Computed values

* isolated B⁰–Lu⁰ atom pair, lowest electronic state found, relative to the separate atoms: scalar-relativistic r²SCAN (remark: not checked against measurements) interaction energy (1 Å apart) 38.33 eV, interaction energy (1.1 Å apart) 23.08 eV, interaction energy (1.2 Å apart) 14.07 eV, interaction energy (1.3 Å apart) 8.602 eV, interaction energy (1.4 Å apart) 5.150 eV, interaction energy (1.5 Å apart) 2.901 eV
* amorphous 1:3:6 indium-gallium-zinc oxide, O atom (bonded to 1 In, 2 Ga and 1 Zn; 3.65 Å from the defect) at an O vacancy (charge +2; the missing O was bonded to 1 Ga and 3 Zn; nearest metals Zn at 2.1 Å, Zn at 2.4 Å, Ga at 2.5 Å, Ga at 2.9 Å and Zn at 3.2 Å): HSE06 on r²SCAN geometries (remark: such values missed their lab check; a learned potential made the glass; the structure isn't a minimum in HSE06; includes a lasting rearrangement of the glass) quadrupole coupling C_Q of ¹⁷O -3.70 MHz